Ge2SiCN4O2 (P1) by PBEsol -> mean nearest-neighbour (NN) distance of carbon for a coordination number of 4 1.460 Å
ZnAgScPr (P4mm) by PBEsol -> magnetic moment 0.63 μ_B/atom